Calculated properties

We ran transition-state theory on RPBE//r2SCAN+rVV10 on the etch step *Hf + *OH + HCl(g) → *Hf-Cl + H2O(g) (HCl turning OH into H2O) on aminated monoclinic-phase HfO2(001) whose surface holds 3.8 bridging NH2 and 3.8 bridging OH per nm² (1.06 nm² cell) (remark: not checked against measurements; the products lie above the transition state; the surface is metastable, as it has a lower form) and found that its log10(rate/s⁻¹) per free site, from the gas at 1 Torr and 25 °C is -4.2, its log10(rate/s⁻¹) per free site, from the gas at 1 Torr and 250 °C is -1.3 and its log10(rate/s⁻¹) per free site, from the gas at 1 Torr and 600 °C is 0.3.